Simulation summary

Mg2V2IBr7 [Cm] was studied in LDA (remark: not the ground state), where its net magnetic moment μ equals 0.50 μB per atom.

CaZr2TeO8 [Cmmm] was studied in r2SCAN, where its calculated smallest valence-to-conduction band gap at the same k-point equals 3.215 eV.

CsBe₄P₃ [#123] was studied in PBEsol, where its Debye temperature derived from elastic moduli equals 472.9 K.

CsPN2 [Fd-3m] was studied in HSE06, where its density equals 5.825 g cm⁻³, its ⟨dNN⟩ equals 2.020 Å, its lattice parameter a equals 7.592 Å and its avg. NN distance at the P site (4 neighbors) equals 1.644 Å.

Within HSE06, NaBe₄As₃ [#123] is found to have a calculated band gap of 0.77 eV.

CsCuClI [Cmcm] was studied in r2SCAN, where its volume per atom equals 33.5 Å³/atom.

Within PET-OMat-S (machine-learned potential), PbGe7 [Pmm2] (remark: metallic, and in good metals electrons carry most of the heat; the lattice part leaves out scattering by electrons, so may be too high) is found to have a lowest zone-centre optic mode frequency (negative when imaginary) of 39.67 cm⁻¹, an orientation-averaged phonon thermal conductivity at 300 K of 11.31 W/(m K) and a lattice thermal conductivity (κxx + κyy + κzz)/3 at 300 K with one isotope per element of 11.85 W/(m K).

Within PBEsol, InAl₄P₂N₃ [#160] is found to have an elastic stiffness c44 of 42.77 GPa, a VRH Poisson's ratio of 0.311, an empirically predicted hardness HV of 7.803 GPa, a longitudinal wave speed cL in a polycrystal of 7.221 km/s, a speed of sound (shear waves, polycrystal) of 3.780 km/s and a Debye temperature derived from elastic moduli of 510.4 K.